First-principles data

Crystal	Space group	Method	Result
AgIBr5	P-1	r2SCAN+rVV10	minimum Ag–Br interatomic distance 2.53 angstrom; minimum I–Br interatomic distance 2.59 angstrom
Mg3Pt12Al	P4/mmm	DFT-r2SCAN	minimum Pt–Al interatomic distance 2.73 angstrom; d_NN(Pt–Pt) 2.73 angstrom; minimum Mg–Pt interatomic distance 2.77 angstrom
Nb2FeSi3	P63/mmc	DFT-r2SCAN	minimum Fe–Si interatomic distance 2.35 angstrom; d_NN(Nb–Nb) 2.73 angstrom
PaFe2B6	Immm	DFT-r2SCAN	d_NN(B–B) 1.72 angstrom; minimum Fe–B interatomic distance 2.06 angstrom; minimum Pa–B interatomic distance 2.72 angstrom
CsGe2Cl5	I4/mcm	r2SCAN+rVV10	minimum Ge–Cl interatomic distance 2.32 angstrom; minimum Cs–Cl interatomic distance 3.53 angstrom
HfFe6Ge6-type LuV6Sn6	-	DFT-r2SCAN	d_NN(V–V) 2.73 angstrom; minimum V–Sn interatomic distance 2.77 angstrom; minimum Lu–Sn interatomic distance 3.01 angstrom
Sr12Pd5In	Immm	DFT-r2SCAN	d_NN(Pd–Pd) 2.80 angstrom; minimum Sr–Pd interatomic distance 3.03 angstrom; minimum Sr–In interatomic distance 3.67 angstrom
La2PtAuAl6	P4mm	DFT-r2SCAN	minimum Pt–Al interatomic distance 2.46 angstrom; minimum Au–Al interatomic distance 2.52 angstrom; minimum La–Al interatomic distance 3.23 angstrom
Mg5Rh4Au	P4/mmm	DFT-r2SCAN	minimum Mg–Rh interatomic distance 2.64 angstrom; minimum Mg–Au interatomic distance 2.80 angstrom
PtZn6Ga12	R-3	DFT-r2SCAN	minimum Pt–Ga interatomic distance 2.54 angstrom; minimum Zn–Ga interatomic distance 2.56 angstrom
C6H8O4	P1	r2SCAN+rVV10	minimum H–O interatomic distance 0.98 angstrom; minimum C–H interatomic distance 1.08 angstrom; minimum C–O interatomic distance 1.21 angstrom
LiIn2S3Br	R-3m	DFT-r2SCAN	minimum Li–S interatomic distance 2.46 angstrom; minimum In–S interatomic distance 2.58 angstrom; minimum Li–Br interatomic distance 2.60 angstrom